First-principles data

formula & space group & system & method & remark & result \\
\hline
Si$_3$N$_4$(0001) (β phase, NH$_2$: 6.0 nm⁻², NH: 6.0 nm⁻²) & - & C atom (in a molecule with no bond to the surface; bonded to 3 H and N; one of 4 alike) of intact adsorbed Zr(NEtMe)4, coverage 0.67 per nm² & r²SCAN+rVV10 & - & minimum bond distance r$_{min}$(C–H) 1.09 Å; maximum C–H bond length 1.10 Å; d(C–N) 1.45 Å; height h above the top non-H atom of the adsorbate-free slab 2.4 Å \\
amorphous InGaZnO_x (In/Ga/Zn molar ratio 1/3/2) & - & In atom (with a share of the trapped electrons; neighbours O at 2.08, 2.16, 2.24 and 2.33 Å; nearest metal In at 2.91 Å; 1.9 Å from the defect) at an O vacancy with one H 2.5 Å away (charge -1; as H on metal; the missing O was bonded to 2 In, 1 Ga and 1 Zn; the metals nearest to the vacant site are In at 1.8 Å, In at 1.9 Å, Ga at 2.3 Å, Zn at 2.5 Å and Zn at 3.7 Å) & r²SCAN & not checked against measurements; a learned potential made the glass; metals trap two of the electrons, and in HSE06 such forms are almost never as stable as charge +1; without the cell's charged background, about 0.2 eV higher per unit of positive charge; with the core hole its sign may differ & initial-state In 1s core-level binding energy shift relative to the In average in the defect-free film 0.16 eV; initial-state In 1s core-level binding energy shift relative to the same atom in the defect-free structure 0.27 eV \\
the reaction Co(iPr-amd)2(g) + 2 SiHCl3(g) → CoSi(s) + 2 CH3CH(CH3)NC(CH3)NC(CH3)CH3(g) + SiCl4(g) + H2(g) + 2 HCl(g) & - & iPr-amd: N,N'-diisopropylacetamidinate & ωB97M-V with measured sublimation enthalpies and rev-vdW-DF2's formation energy of the solid & this method missed its lab check & ΔH$_r$ at 298 K 1.27 eV \\
bare Ta(110) & - & ordered monolayer of the phosphonic acid C6H2F5O3P (R-PO(OH)2 → RPO3H* + ½ H2, R = pentafluorophenyl) & r²SCAN+rVV10 on rev-vdW-DF2 geometries & this kind of calculation missed its lab check & packing density with the lowest energy per molecule among 3.26, 3.72 and 4.35 3.26 molecules/nm² \\
third transition state in the aqueous cleavage of the Si-C bond of SiF3-CH2OH (a cluster model of a low-k film, as made or after a plasma) by F⁻ & - & 3 further explicit waters, etchant at 1 mol/L, associative path; at this point: Si-C breaks and H transfer & ωB97M-V/SMD//B3LYP-D4 & - & Wiberg bond index of the Si–C bond to the leaving group 0.32; intrinsic atomic orbital partial charge on the central silicon atom 1.98 e; IAO atomic charge on the departing C atom -0.47 e \\
hafnia & - & recoiling O atom, monoclinic baddeleyite structure, axes a < b < c, β = 99°, bonded to 3 Hf, 192-atom cell at 0 K, kicked along [-0.48 0.21 1], 46° from pointing at a bonded neighbour, on a line that passes 1.1 Å from the O atom 2.5 Å ahead, one trajectory after a recoil of 88.7 eV & HSE06 on r²SCAN geometries & not checked against measurements & stored energy of the relaxed damage 5.19 eV \\
erbium-doped HfO$_2$, antipolar orthorhombic phase (Pbca), 6.25% of cation sites doped, 1.56% of oxygen sites vacant as compensation & - & clamped to the polar phase's (111) plane at -2% biaxial strain, in its own lowest orientation, one quasi-random Hf30Er2O63 cell & LDA & not checked against measurements & ΔE relative to the polar Pca2_1 film -12.2 meV per formula unit \\
non-crystalline In-Zn oxide of metal composition In:Zn = 5:1 & - & Zn atom (neighbours O at 1.95, 2.05, 2.05 and 2.19 Å; H at 1.89 Å; nearest metal In at 3.06 Å; 1.89 Å from the defect) at an O vacancy holding one H (charge +1; as H on metal; the missing O was bonded to 3 In and 1 Zn; nearest metals In at 1.8 Å, In at 2.0 Å, Zn at 2.2 Å, In at 2.4 Å and In at 3.4 Å) & LAK on r²SCAN geometries & such values missed their lab check; a learned potential made the glass; includes a lasting rearrangement of the glass & zinc-67 quadrupolar coupling C_Q 15.4 MHz; quadrupolar asymmetry parameter η$_Q$ 0.80 \\
ordered Hf$_{0.5}$Zr$_{0.5}$O$_2$ & Pc, monoclinic & Al replacing Zr neighboring Ti replacing Hf ($\mathrm{Al_{Zr}}$–$\mathrm{Ti_{Hf}}$), an ordered alloy, in its lowest form at each charge & DD-r²SCAN & the supercell may bias an open shell's anisotropy; not checked against measurements & lowest principal value of the defect elastic dipole, q = -2, Fermi energy at the valence-band maximum (expansion positive) -8.4 eV; intermediate principal value of the elastic dipole tensor (positive = expansive) for charge state -2, Fermi level at the VBM -1.2 eV; largest elastic dipole eigenvalue at charge -2, Fermi energy at the valence-band maximum (positive if the lattice expands) 4.9 eV \\
SiO2 on 3C-SiC(001) & - & O atom (bonded to 2 Si at 1.62 Å with an angle of 170°; 5.0 Å into the amorphous SiO2 from the interface) in a stack & HSE06 ΔSCF & atoms' shifts narrowly missed their lab check; one small model of the interface & O 1s core-level shift with respect to the mean binding energy in the a-SiO$_2$ interior 0.15 eV \\
4H-silicon carbide & - & C-on-Si antisite neighboring vanadium replacing Si, 4H polytype, charge -1, C1 symmetry, local vibrational mode: the 3rd highest of 5 found about its light atoms, mostly of atoms other than the defect's C, in a phonon gap & HSE06 at r²SCAN's lattice & its lab check passed, but had no case like this; the defect has a further local mode, which wasn't calculated & vibrational wavenumber in the harmonic approximation using a cell with 96 sites and a single k point 703 1/cm \\
fluorinated α-Al$_2$O$_3$(0001), θ(F) = 10.2 nm⁻² & - & ligand transfer F* + AlCl(CH3)2 → CH3* + AlFCl(CH3), which hands CH3 to a top Al atom (originally bonded to 2 O and 2 F; already with 2 CH3 in place of as many F), 1.37 nm² cell & ωB97M-V//r²SCAN+rVV10 & not checked against measurements; the starting surface has a lower form & energy of adsorption before the reaction step (negative if bound) -1.57 eV; E(adsorbed products) − E(separated reactants) 0.66 eV \\
rhombohedral LaAlO3 & R-3c & interstitial Ta & HSE06 & a lower state may be missing; spin-orbit coupling matters here, and is left out; less sure for a partly filled d or f shell; r2SCAN misplaces the host's 4f levels; the host's gap may be too narrow; this method missed its lab check & (+2/+1) level relative to the valence band maximum 3.92 eV; (+2/+1) level's depth below the conduction band minimum 1.56 eV \\
vacant O site with SH introduced, near the interface of amorphous SiO$_2$ on amorphous InGaZnO$_4$ & - & 1.3 Å into the amorphous InGaZnO4 from interface 1 & TASK & one site in one model; a metastable level in HSE06; the glass itself may hold the carrier; the passivant doesn't stay bonded at the defect; includes a wider rearrangement of the stack; an unsure charge correction; the same calculation in HSE06 missed its lab check & (+5/+4) charge transition level above the a-InGaZnO$_4$ VBM 2.04 eV; (+4/+3) charge transition level above the a-InGaZnO$_4$ VBM 0.04 eV \\
B substituting for Si at the coincidence interface of tetragonal MoSi2(110) with Ti(0001) & - & substituting for Si 0.5 Å from the interface plane, one solute atom per 0.71 nm², matched at 4:9 surface cells, rotated by 0.1°, Ti strained by 2.8% and 2.5% & r²SCAN & not checked against measurements; an idealized interface, with no sites tried inside the Ti; a lower structure may exist; a lower, rearranged form isn't counted & E$_{seg}$ vs. substitutional solute in bulk MoSi$_2$ (E$_{seg}$ < 0: segregation favored) -0.32 eV \\
zinc telluride & F$\bar{4}$3m, cubic & Fe interstitial defect ($\mathrm{Fe_{i}}$) & DD-RSH-CAM & a lower state may be missing; this method missed its lab check on levels & emission linewidth at room temperature for electron capture by the +2 charge state 0.24 eV \\